[HSE06] HfO2 (Pca21), Sc on Hf's site next to a vacancy of O, charge +2, spin 1/2, on the O site with 3 Hf at a mean 2.10 Å, about C1 symmetry, nucleus: O with 2 Hf at 2.15 to 2.24 Å and 1 Sc at 2.26 Å, with the most spin (remark: the electron may be partly the host's own): oxygen-17 hyperfine interaction tensor eigenvalue closest to zero = 71.9 MHz, ¹⁷O A-tensor eigenvalue of intermediate magnitude = 73.1 MHz, largest-magnitude principal value of the ¹⁷O hyperfine tensor = -291 MHz, core correction A_1c to the ¹⁷O Fermi-contact hyperfine coupling = 104 MHz
[HSE06] hexagonal lanthana, cobalt on the lanthanum site, charge -1, spin 3/2, about C3v symmetry, nucleus: O with 1 Co at 2.00 Å and 3 La at 2.43 to 2.49 Å, 2.0 Å from the atom with the most spin, mean of 3 alike: oxygen-17 hyperfine interaction tensor eigenvalue closest to zero = -4.96 MHz, ¹⁷O A-tensor eigenvalue of intermediate magnitude = -9.22 MHz, largest-magnitude principal value of the ¹⁷O hyperfine tensor = -10.9 MHz, core correction A_1c to the ¹⁷O Fermi-contact hyperfine coupling = 2.42 MHz